When the (100) RuNiCuAl2 surface (space group I4mm, tetragonal) (8.9 Å slab) is calculated with LDA (VWN), the calculated electronic band gap is 0.00 eV.

We ran DFT (PBEsol) on the (100) InGaWO6 surface (space group P-42_1m, tetragonal) (4.7 Å slab) and found that its ionization energy is 7.54 eV.

We ran DFT (r2SCAN) on the (110) Fe3PtNi2 surface (space group P4/mmm, tetragonal) (7.3 Å slab) and found that its mean nearest-neighbour distance is 2.467 Å, its slab thickness between the outermost nuclei is 5.805 Å and its shortest interatomic contact is 2.385 Å.

We ran BEEF-vdW on the (100) Ir8Cu surface (space group I4/mmm, tetragonal) (16.2 Å slab) and found that its vacuum work function is 5.13 eV.

We ran BEEF-vdW on substitutional Fe on the Ti site in TiSn3SSe7 (space group P3m1, trigonal) (substituted fraction x = 1/4) (remark: doubtful: the moment doesn't fit the electron count, so bands are partly filled on this k-mesh) and found that its net magnetic moment of the simulation cell (spin only) is 3.339 Bohr magnetons and its largest local magnetic moment (spin contribution) is 2.920 Bohr magnetons.

When GaAl5P4As2 (space group P3m1, trigonal) is calculated with hybrid DFT (HSE06), the calculated largest energy gap near the Fermi level is 1.835 eV and the calculated energy gap between occupied and unoccupied states is 1.835 eV.

When SrMgCu2Si2 (space group P-3m1, trigonal) is calculated with hybrid DFT (HSE06), the electronic density of states near the Fermi level (within about 0.4 eV) is 0.341 states/eV per atom.

We ran WC on Rb (space group I4/mmm) (remark: doubtful: it relaxed to a cell whose proportions differ from the given one's by over 8%) and found that its electronic density of states near the Fermi level (within about 0.2 eV) is 0.771 states/eV per atom and its mean magnitude of the group velocity on the Fermi surface is 7.936 10⁵ m/s.

We ran DFT (r2SCAN) on the (100) K2Sn3Te5 surface (space group C2/m, monoclinic) (20.4 Å slab) and found that its ionization energy is 3.93 eV.

When the (111) Cu3Au-type MnPd3 surface (8.9 Å slab) is calculated with HISS, the calculated electronic band gap is 0.00 eV.

When BeAs2 (space group C2/c, monoclinic) is calculated with hybrid DFT (HSE06) (remark: doubtful: it includes the strain energy of another functional's geometry), the enthalpy of formation is -0.27 eV per atom.

When the (100) Pu2Ni2Sn surface (space group P4/mbm, tetragonal) (3.5 Å slab) is calculated with DFT (LDA) (remark: not the ground state; doubtful: it includes the strain energy of another functional's geometry), the surface formation energy is 1.62 J/m2.

When CoNi4 (space group I4/m, tetragonal) is calculated with DFT (PBEsol), the cell volume per atom is 10.4 A^3/atom.

We ran hybrid DFT (HSE06) on La2CoRhO6 (space group R-3, rhombohedral) (remark: doubtful: the cells may be in different spin or electronic states, so their differences needn't come from the stated change) and found that its calculated electronic band gap is 0.27 eV.

When substitutional Al on the Pd site (4-fold site) in hexagonal Pd2Ge (with 5.56% aluminum) is calculated with DFT (LDA), the electronic density of states near the Fermi level (within about 0.4 eV) is 0.227 states/eV per atom.

We ran hybrid DFT (HSE06) on V6Ga2C (space group I4/mmm, tetragonal) (remark: doubtful: the average over energy may be far from the value at the Fermi level itself, and can even change the other way) and found that its electronic density of states near the Fermi level (within about 0.4 eV) is 0.520 states/eV per atom.